Computed values

compound; space group; case; theory; calculated VBM–CBM gap [eV]
Al4As3In3P4; R3m, No. 160; at 6 GPa; DFT-HSE06; 1.12
Hg4ZnSe5; R-3m; -; DFT (LDA); 0.00
Hf6MnAsP; P-6; spins alternating (10-10) planes; DFT-r2SCAN; 0.00
SSb5Y6; C2/m, No. 12; -; DFT-PBEsol; 0.00